We ran r²SCAN+rVV10 on SiH4 adsorbed on bare cubic TaN(100), distorted (coverage 0.65 per nm², intact) (remark: distant slab atoms move, so it may depend on the cell's size; the thin slab distorts; the surface is metastable, as it has a lower form; at best metastable, as a reacted form is lower in r2SCAN+rVV10) and found that its shortest interfacial H-Ta bond, adsorbate H to substrate Ta is 1.97 Å, its shortest interfacial Si-N bond, adsorbate Si to substrate N is 1.74 Å and its largest change in Si–H bond distance upon adsorption is 0.217 Å.